DFT results

1. α-cristobalite SiO2(101) with 4.9 single silanols per nm², surface O atom (bonded to Si, and to Mo of the adsorbate; 0.3 Å below the adsorbate-free surface's top heavy atom) beside the adsorbed product of the step O-MoCl4* + MeOH → O-MoCl3(OMe)* + HCl (earlier: MoCl5 binds at O-H and loses Cl as HCl), coverage 0.61 per nm²: r2SCAN ΔSCF on r2SCAN+rVV10 geometries (remark: its lab check passed, but had no case like this; the product may have lower forms) O 1s binding energy (referenced to the vacuum level of the adsorbate-free surface, calibrated to one measured line) 537.37 eV, ΔEB(O 1s) relative to the substrate line -0.60 eV, O 1s core-level shift excluding final-state screening, relative to the same line of the substrate 0.65 eV, screening component of the substrate-referenced oxygen 1s binding-energy shift -1.25 eV
2. amorphous HfO2 sandwiched between TiN(001) electrodes, O atom (bonded to 2 Hf at 2.00 Å and 1 Ti at 2.04 Å; 2.9 Å from the defect's centre; 2.0 Å into the amorphous HfO2 from the electrode's outer plane) at O on N's site (in the electrode's outer plane) in a stack: PBEsol ΔSCF on r2SCAN geometries (remark: atoms' shifts narrowly missed their lab check; one small model of the interface; the stack has a lower, rebuilt form; the oxide's binding energies are probably too high) O 1s BE (vs. EF, calibrated to one measured line) 530.98 eV
3. fluorinated monoclinic ZrO2(001), with 7.5 bridging F per nm², surface O atom (bonded to 3 Zr; 1.8 Å below the surface's top heavy atom; one of 4 alike): HSE06 ΔSCF on r2SCAN+rVV10 geometries (remark: its lab check passed, but had no case like this) binding energy Eb of the oxygen 1s level with respect to the vacuum level on a scale anchored to one measured peak 536.13 eV, ΔEB(O 1s) relative to the substrate line -0.04 eV
4. bare (-111) surface of monoclinic HfO2, surface O atom (bonded to H and 2 Hf; 0.1 Å above the adsorbate-free surface's top heavy atom) beside reacted HCl (split into Cl (on Hf) and H (on O)), coverage 0.76 per nm²: HSE06 ΔSCF on r2SCAN+rVV10 geometries (remark: its lab check passed, but had no case like this; other products may be lower) O 1s binding energy (referenced to the vacuum level of the adsorbate-free surface, calibrated to one measured line) 537.06 eV, ΔEB(O 1s) relative to the substrate line 1.58 eV
5. bare (110)-oriented tungsten surface, O atom (in CO; bonded to C) of reacted Mo(CO)6 (split into C5MoO5 (on W) and CO (on W)), coverage 0.88 per nm²: r2SCAN ΔSCF on r2SCAN+rVV10 geometries (remark: its lab check passed, but had no case like this; other products may be lower) O 1s BE (vs. EF, one-point calibration to experiment) 530.97 eV
6. a-InGaZnO4 (6.9 OH/nm²), surface O atom (bonded to H, In and Zn; donating an H bond to O; 0.5 Å below the surface's top heavy atom): PBEsol ΔSCF on r2SCAN+rVV10 geometries (remark: its lab check passed, but had no case like this; one small patch, and a learned potential made the glass; the surface is metastable, as it has a lower form) binding energy Eb of the oxygen 1s level with respect to the vacuum level on a scale anchored to one measured peak 535.84 eV, ΔEB(O 1s) relative to the substrate line 1.19 eV
7. bare β-Ga2O3(010), surface O atom (bonded to Ga, and to Mo of the adsorbate; 0.4 Å above the adsorbate-free surface's top heavy atom) beside the adsorbed product of the step MoO2Cl2 → MoO2Cl* + Cl*, coverage 0.73 per nm²: HSE06 ΔSCF on r2SCAN+rVV10 geometries (remark: its lab check passed, but had no case like this; the surface is metastable, as it has a lower form; the product may have lower forms) O 1s binding energy (referenced to the vacuum level of the adsorbate-free surface, calibrated to one measured line) 537.08 eV, ΔEB(O 1s) relative to the substrate line 0.79 eV
8. Ir(111)-(2×2)-O (θ = 1/4, fcc sites), surface O atom (bonded to Ir, and to C of the adsorbate; 0.7 Å above the adsorbate-free surface's top heavy atom) beside reacted Mo(CO)6 (split into C5MoO5 (on Ir and O) and CO (on Ir)), coverage 0.98 per nm²: RPBE ΔSCF on r2SCAN+rVV10 geometries (remark: its lab check passed, but had no case like this; other products may be lower) O 1s BE (vs. EF, one-point calibration to experiment) 530.80 eV